zinc-blende GaAs, nearest-neighbor Be$_{Ga}$–Va$_{As}$ pair, charge +1, spin 1/2, about Cs symmetry, nucleus: As with 4 Ga at 2.45 to 2.47 Å, 2.45 Å from the atom with the most spin / r2SCAN on HSE06 geometries (remark: this charge is never the stable one; the isotropic part lacks core polarization; in a test radical the isotropic part was over 25% off the all-electron value) / isotropic part of the ⁷⁵As hyperfine interaction 47.4 MHz / ⁷⁵As anisotropic hyperfine constant b (A∥ = a + 2b) 16.1 MHz